r2SCAN predicts that ZrAgLiF6 [P-31c, #163] has an E_form of -3.19 eV/atom. r2SCAN+rVV10 gives Na3Rb2Br5 [C2/m, #12] an E_form of -1.85 eV/atom.